DFT results

Formula	Symmetry	System	Theory	Result
In2TiF6	C2/m	S incorporated on the F sublattice (SF) (site 1 of 2), 1 out of 18	GGA-PBEsol	mean dopant–nearest-neighbour distance 2.376 Å; change in average atomic volume 0.031 %
(110) Ca2NbN3 surface	C2/c	t_film = 10.8 Å	HSE	surface energy 1.3 J/m²